DFT results

According to r2SCAN+U, the monoclinic Sr$_2$FeTaO$_6$(010) surface (space group P2$_1$/c, #14) (terminated by a half layer of O over a half layer of O and Sr$_2$FeTaO$_2$) has a surface energy of 1.40 J/m².
At the r²SCAN level, the tetragonal Ta$_3$Nb$_5$(100) surface (space group P4/mmm, #123) (terminated by a half layer of Ta$_2$Nb$_2$ over TaNb$_3$) shows a surface energy of 2.68 J/m².